Calculated properties

Ni2AuSn (Fm-3m), (110) facet, 6.6 Å thick film
functional: PBE
average distance from each atom to its closest neighbor: 2.636 angstrom
film thickness t from the outermost nuclear positions: 4.613 angstrom
shortest interatomic distance: 2.592 angstrom

NaInF4 (R-3m), (11-20) facet, 7.8 Å thick film
functional: PBE
average distance from each atom to its closest neighbor: 2.139 angstrom
film thickness t from the outermost nuclear positions: 6.214 angstrom
shortest interatomic distance: 2.043 angstrom